{"compound": "palladium monosulfide", "space_group": "P6₃/mmc", "method": "r²SCAN", "remark": "doubtful: the cell is unstable against strain in DFT", "elastic constant C11 [GPa]": 134.8, "elastic constant C12 [GPa]": 151.4, "elastic constant C13 [GPa]": 113.6, "elastic constant C33 [GPa]": 208.7, "elastic constant C44 [GPa]": -3.89}
{"compound": "ilmenite-type nickel titanium trioxide", "system": "-1% uniaxial strain parallel to [0001]", "method": "vdW-DF2", "largest spin moment on one atom [μB]": 1.530, "experiment": "unstrained NiTiO3 (R-3): ordered moment = 2.3 μB (for Ni, neutron diffraction)"}
{"compound": "Fe2PtPd3Ir2", "space_group": "Pmmm", "method": "PET-OMat-S (machine-learned potential)", "shear modulus (Hill average) [GPa]": 90.22, "Young's modulus (Hill average) [GPa]": 231.7, "Poisson's ratio (Hill average)": 0.284, "longitudinal speed of sound in a polycrystal [km/s]": 4.538, "transverse speed of sound in a polycrystal [km/s]": 2.492, "elastic Debye temperature [K]": 339.7}
{"compound": "Ti₃MnPt₁₂", "space_group": "Im-3m", "method": "GGA-PBEsol", "remark": "without LO-TO splitting", "top optical phonon [cm⁻¹]": 226}
{"compound": "gamma-tellurium(IV) oxide", "space_group": "P2₁2₁2₁", "system": "+1% uniaxial strain parallel to [001]", "method": "SG4", "onset of strong absorption (10 per μm) [eV]": 3.315, "reflectance at 589 nm [%]": 19.52, "refractive index at 589 nm": 2.583, "extinction coefficient at 589 nm": 0.000, "refractive index at 193 nm": 1.963, "extinction coefficient at 193 nm": 1.643, "experiment": "unstrained TeO2 (phase not stated): refractive index = 2.35 (visible)"}
{"compound": "copper(II) aluminate spinel", "system": "+0.5% uniaxial strain parallel to [001]", "method": "r²SCAN", "density of states within about 0.4 eV of the Fermi level [states/eV per atom]": 0.408, "spin polarisation near the Fermi level [%]": -96.72, "largest spin moment on one atom [μB]": 0.668, "energy relative to the unstrained cell [meV/atom]": -0.449, "uniaxial stress, positive in tension [GPa]": -1.328}
{"compound": "CsCuTlBi", "space_group": "R3m", "method": "GGA-PBEsol", "volume [Å³ per atom]": 33.6}
{"compound": "Zr₅Co", "space_group": "Cmmm", "method": "PET-OMat-S (machine-learned potential)", "lowest optical phonon at the zone centre (negative if imaginary) [cm⁻¹]": -54.82}
{"compound": "Sn₃Si₃N₈", "space_group": "C2", "method": "PET-OMat-S+D3(BJ) (machine-learned potential)", "volume [Å³ per atom]": 12.2}
{"compound": "AgAuTl₂Te₈", "space_group": "P-1", "method": "r²SCAN", "density of states within about 0.4 eV of the Fermi level [states/eV per atom]": 0.493}
{"compound": "TaW₃S₄Se₄", "space_group": "Imm2", "method": "MS0", "remark": "doubtful: it includes the strain energy of another functional's geometry", "energy of formation [eV per atom]": -0.68}
{"compound": "PtPdSi2", "space_group": "Fm-3m", "method": "TM", "energy of formation [eV per atom]": -0.38}
{"compound": "Mg₃Pt₂Al₄", "space_group": "C2/m", "method": "r²SCAN", "density [g/cm³]": 6.218, "mean distance to the nearest neighbour [Å]": 2.600, "lattice constant a [Å]": 9.682, "lattice constant b [Å]": 4.373, "lattice constant c [Å]": 8.323, "β of the conventional cell [°]": 120.1}
{"compound": "Sn₆Ge₅Si", "space_group": "P3m1", "method": "SevenNet-l3i5 (machine-learned potential)", "remark": "without LO-TO splitting", "top optical phonon [cm⁻¹]": 297}
{"compound": "WMo2ReS8", "system": "sheet, +2% uniaxial strain along a shortest lattice vector", "method": "r²SCAN", "density of states within about 0.2 eV of the Fermi level [states/eV per atom]": 0.241, "energy relative to the unstrained cell [meV/atom]": 3.810, "uniaxial stress, positive in tension [N/m]": 2.187}
{"compound": "ditantalum silicide", "space_group": "I4/mcm", "system": "+1.6% strain along the [100] axis, no transverse cell relaxation", "method": "r²SCAN", "mean distance to the nearest neighbour [Å]": 2.604, "shortest distance from Ta to its first shell of neighbours [Å]": 2.645, "longest distance from Ta to its first shell of neighbours [Å]": 3.316}